First-principles data

Crystal	System	Method	Remark	Result
interstitial H near the a-HfO$_2$/a-Al$_2$O$_3$ interface	distance to interface 2 = 1.9 Å, in a-Al$_2$O$_3$, CN(O) = 1 at q = +1, CN(Hf) = 2 at q = -1	HSE06 hybrid DFT	one site in one model; its depth differs with its charge; this method missed its lab check	(+1/-1) charge transition level above the VBM of amorphous HfO$_2$ 3.46 eV; trap depth below the conduction band of amorphous HfO$_2$, +1/-1 transition 2.09 eV; (+1/-1) charge transition level above the VBM of amorphous Al$_2$O$_3$ 3.29 eV; trap depth below the conduction band of amorphous Al$_2$O$_3$, +1/-1 transition 2.15 eV
interstitial H near the a-HfO$_2$/a-SiO$_2$ interface	distance to interface 2 = 5.5 Å, in a-HfO$_2$, CN(O) = 1 at q = +2, CN(Hf) = 3 at q = -1	HISS	one site in one model; the same calculation in HSE06 missed its lab check	(+1/-1) charge transition level above the VBM of amorphous HfO$_2$ 4.61 eV